DFT results

## bare β-Si3N4(0001), surface Si atom (bonded to 3 N and H; 0.4 Å below the adsorbate-free surface's top heavy atom) beside intact adsorbed B2H6, coverage 0.67 per nm²
r2SCAN+rVV10 results
remark: the surface is metastable, as it has a lower form; at best metastable, as a reacted form is lower
d_min(Si–N): 1.61 angstrom
length of the longest silicon–nitrogen bond: 1.77 angstrom
Si-H bond distance: 1.70 angstrom